DFT results

We ran r2SCAN+rVV10 on a C atom (in C6H15InN; bonded to 2 H, C and In) of reacted (3-dimethylaminopropyl)dimethylindium (split into C6H15InN (on O) and CH3 (on In)) on clean amorphous InGaZnO4 surface (0.86 nm⁻² coverage) (remark: one small patch, and a learned potential made the glass; other products may be lower) and found that its interatomic distance between bonded C and H atoms is 1.09 angstrom, its bond distance R(C–C) is 1.53 angstrom, its interatomic distance between bonded C and In atoms is 2.18 angstrom and its height relative to the topmost heavy atom of the surface before adsorption is 2.4 angstrom.

We ran r2SCAN+rVV10 on a C atom (bonded to 3 H and C; one of 2 alike) of intact adsorbed 3-hexyne on uncovered (110) face of molybdenum (0.89 nm⁻² coverage) and found that its interatomic distance between bonded C and H atoms is 1.09 angstrom, its bond distance R(C–C) is 1.52 angstrom and its height relative to the topmost heavy atom of the surface before adsorption is 3.7 angstrom.

When a C atom (bonded to H and 2 O, and to Ni of the surface) of intact adsorbed HCOOH on bare NiAl(110) (coverage 1.08 per nm²) is calculated with r2SCAN+rVV10, the interatomic distance between bonded C and H atoms is 1.09 angstrom, the d_min(C–O) is 1.35 angstrom, the d_max(C–O) is 1.57 angstrom, the C–Ni bond length to the surface is 1.96 angstrom and the height relative to the topmost heavy atom of the surface before adsorption is 1.7 angstrom.

When a C atom (in a molecule with no bond to the surface; bonded to H, C and N; one of 2 alike) of intact adsorbed imidazole on SiO2 (amorphous, 4.1 surface OH per nm²) (0.69 nm⁻² coverage) is calculated with r2SCAN+rVV10 (remark: one small patch, and a learned potential made the glass; the surface is metastable, as it has a lower form), the interatomic distance between bonded C and H atoms is 1.08 angstrom, the bond distance R(C–C) is 1.37 angstrom, the interatomic distance between bonded C and N atoms is 1.38 angstrom and the height relative to the topmost heavy atom of the surface before adsorption is -0.2 angstrom.

When a C atom (bonded to 3 H and Si; one of 3 alike) of intact adsorbed SiMe3(NMe2) on hydroxylated monoclinic HfO2(-111), with 2.3 terminal OH and 2.3 bridging OH per nm² (coverage 0.76 per nm²) is calculated with r2SCAN+rVV10, the interatomic distance between bonded C and H atoms is 1.09 angstrom, the interatomic distance between bonded C and Si atoms is 1.88 angstrom and the height relative to the topmost heavy atom of the surface before adsorption is 3.7 angstrom.

When a C atom (in a molecule with no bond to the surface; bonded to H, O and 2 C) of intact adsorbed iPrOH on Si(100)-(2×1) with every dimer capped by one OH and one H, the OH groups aligned on one side of the row (0.85 nm⁻² coverage) is calculated with r2SCAN+rVV10, the interatomic distance between bonded C and H atoms is 1.10 angstrom, the interatomic distance between bonded C and O atoms is 1.44 angstrom, the min. C-C bond distance is 1.51 angstrom, the longest C-C bond distance is 1.52 angstrom and the height relative to the topmost heavy atom of the surface before adsorption is 1.6 angstrom.

When a C atom (bonded to 3 H and C; one of 2 alike) of intact adsorbed acetone on bare CoSi2(111) slab whose topmost trilayer is Si–Co–Si (0.91 nm⁻² coverage) is calculated with r2SCAN+rVV10 (remark: a bond of the surface opens), the interatomic distance between bonded C and H atoms is 1.09 angstrom, the bond distance R(C–C) is 1.52 angstrom and the height relative to the topmost heavy atom of the surface before adsorption is 3.1 angstrom.

When a C atom (bonded to 3 H and C; one of 3 alike) of intact adsorbed tBuNH2 on Ru(0001), with a quarter layer of O in hcp hollows (2×2) (coverage 0.99 per nm²) is calculated with r2SCAN+rVV10, the interatomic distance between bonded C and H atoms is 1.09 angstrom, the bond distance R(C–C) is 1.52 angstrom and the height relative to the topmost heavy atom of the surface before adsorption is 2.4 angstrom.

When a C atom (bonded to H, 2 C and N; one of 2 alike) of intact adsorbed SiH3(NiPr2) on amorphous Al2O3 with 7.2 F per nm² (coverage 0.90 per nm²) is calculated with r2SCAN+rVV10 (remark: one small patch, and a learned potential made the glass; the surface is metastable, as it has a lower form; a bond of the surface opens), the interatomic distance between bonded C and H atoms is 1.09 angstrom, the bond distance R(C–C) is 1.53 angstrom, the interatomic distance between bonded C and N atoms is 1.55 angstrom and the height relative to the topmost heavy atom of the surface before adsorption is 1.2 angstrom.

We ran r2SCAN+rVV10 on a C atom (bonded to 3 H and C; 3.7 Å above the adsorbate-free surface's top heavy atom) of intact adsorbed Ru(EtCp)2 on Ir(111) surface with a 1/4 ML (2×2) oxygen overlayer in fcc hollow sites (0.98 nm⁻² coverage) (remark: partly dissociated, with a bond stretched by over 18%) and found that its interatomic distance between bonded C and H atoms is 1.09 angstrom and its bond distance R(C–C) is 1.53 angstrom.

When a C atom (in C4H9S; bonded to 2 H, C and S) of reacted BuSH (split into C4H9S (on W) and H (on W)) on uncovered (110) face of tungsten (0.88 nm⁻² coverage) is calculated with r2SCAN+rVV10 (remark: other products may be lower), the interatomic distance between bonded C and H atoms is 1.09 angstrom, the bond distance R(C–C) is 1.52 angstrom, the interatomic distance between bonded C and S atoms is 1.85 angstrom and the height relative to the topmost heavy atom of the surface before adsorption is 3.6 angstrom.